## Ga$_{37}$As$_{34}$(11-20) in P3m1
r2SCAN+rVV10 results
surface energy σ: 0.72 J/m2

## AlCr$_{2}$VO$_{6}$ in R3
DFT (r2SCAN) results
formation energy from the elements: -2.68 eV/atom

## B2 HfCo in Pm-3m
DFT (r2SCAN) results
shear modulus G: 86 GPa
modulus of elasticity: 216 GPa

## Hf$_{2}$CO$_{2}$ in P-3m1
r2SCAN+rVV10 results
V/N: 11.6 Å3/atom